DFT results

We ran DD-r2SCAN on Sr(Hf)–V(O) in monoclinic hafnium(IV) oxide (P2_1/c) (on the O site with 3 Hf neighbours at a mean 2.08 Å, net spin 0 μB at charge 0 and 1 μB at charge -1) (remark: the host also self-traps holes; such values missed their lab check) and found that its emission linewidth at 0 K for hole capture by the -1 charge state is 0.53 eV.